Simulation summary

1. yttrium iron oxide YFe2O4 (P2_1/m): r²SCAN+U atomic volume 12.6 Å³ per atom
2. CoVO3 (Pna21): r²SCAN atomic volume 10.3 Å³ per atom
3. Si4BiAs5 (P-3m1): r²SCAN+rVV10 calculated smallest valence-to-conduction band separation at the same k-point 1.44 eV
4. ZrPCl (Pmmn): vdW-DF3-opt2 ΔE_f -1.40 eV/atom
5. HeCs2SiF6 (I4/mmm): r²SCAN0 calculated smallest valence-to-conduction band separation at the same k-point 10.07 eV, mass per unit volume 3.30 g/cm^3, formation energy with respect to competing phases 44 meV/atom
6. BaSiB2O6 (P2_1/c): r²SCAN mass per unit volume 4.05 g/cm^3, cohesive energy 6.55 eV/atom
7. potassium beryllium manganese sulfide K2Be2MnS4 (C2/c): r²SCAN atomic volume 20.3 Å³ per atom
8. SnBa2TeS2 (Cm): r²SCAN+rVV10 ΔE_f -1.67 eV/atom
9. Ti2NbCu (P42/mmc): r²SCAN+rVV10 total magnetic moment per atom 0.00 Bohr magnetons per atom
10. cesium tribromide (I4/mcm): r²SCAN+rVV10 atomic volume 39.0 Å³ per atom
11. C20Sb3O2F5 (P1): r²SCAN+rVV10 ΔE_f -0.69 eV/atom
12. sodium beryllium oxide Na2Be2O3 (I2_13): r²SCAN high-frequency dielectric constant ε_∞ (r2SCAN) 2.40